DFT results

Q: What does HSE give for thortveitite-type magnesium diarsenate?
A: The calculated band gap is 5.4 eV.

Q: What does BEEF-vdW give for Al₄As₃Sb (P4̄m2)?
A: The calculated band gap is 1.1 eV.

Q: What does GGA-PBEsol give for Zr₃HfO₈ (P4̄m2)?
A: The calculated band gap is 4.1 eV.

Task: estimate the LDA result for NiNb2S4Se2 (C2/m).
Answer: calculated band gap 0.0 eV

Task: estimate the HSE result for C₆H₂₃N₃NiO₇S (P1̄).
Answer: calculated band gap 5.0 eV

Task: estimate the HSE result for Cd₄Pb₆Se₄TeS₅ (Pm) (uniaxial strain ε = -1.5% along [100]).
Answer: calculated band gap 0.8 eV

Task: estimate the HSE result for M-type LuTaO4 (C2/c) (-1% biaxial strain in the (001) plane).
Answer: calculated band gap 5.6 eV

Q: What does HSE06+D3 give for C₂₄H₂₀Si (P4̄2₁c) (+1% biaxial strain parallel to (110))?
A: The calculated band gap is 5.1 eV.

Q: What does PBEsol+DMFT give for Rh3NiAl4 (P4/mmm)?
A: The calculated band gap is 0.0 eV.

Q: What does r²SCAN give for LaRuPb (P4/nmm)?
A: The calculated band gap is 0.0 eV.

Task: estimate the PBEsol0 result for Mg₂Cd₂KAs₃ (R3̄m).
Answer: calculated band gap 1.1 eV

Q: What does HSE give for Al₇AsSb₆ (I4̄m2)?
A: The calculated band gap is 1.6 eV.

Q: What does rVV10 give for W2ReS6 (P-6m2)?
A: The calculated band gap is 0.0 eV.

Q: What does rev-vdW-DF2 give for carbon dioxide (Pa3̄) (uniaxial strain ∥ [110]: +3%, transverse dimensions constant)?
A: The calculated band gap is 6.6 eV.

Q: What does HSE give for Sn₄Ge₄SeSTe₆ (P1̄) ((001) in-plane biaxial strain of +2.4%, no out-of-plane cell relaxation)?
A: The calculated band gap is 0.5 eV.

Task: estimate the SG4 result for La₂AsBi (Imma).
Answer: calculated band gap 0.0 eV

Task: estimate the HSE result for Ag₂Te₃ (Fdd2) ([001]–[100] shear strain: +1.8%).
Answer: calculated band gap 0.5 eV

Task: estimate the HSE result for BiCu₂LaS₄ (P2/m).
Answer: calculated band gap 0.9 eV

Q: What does HSE give for Al₃B₃N₃SbP₂ (P31m)?
A: The calculated band gap is 1.3 eV.

Task: estimate the GGA-PBEsol result for Al₂MgTe₄ (Ama2) (lattice fixed to that of MgGa₂Te₄).
Answer: calculated band gap 1.0 eV

Task: estimate the sX-LDA result for SrLaZn2Si2 (P-3m1) (+0.75% biaxial strain in the (0001) plane).
Answer: calculated band gap 0.0 eV

Task: estimate the r²SCAN result for Ag₃Gd₃Si₂Ge (P6̄2m).
Answer: calculated band gap 0.0 eV

Q: What does LDA give for YNaKCsCl₆ (F4̄3m)?
A: The calculated band gap is 4.9 eV.

Q: What does LDA (VWN) give for ZnMgSe₂ (P4/mmm)?
A: The calculated band gap is 0.0 eV.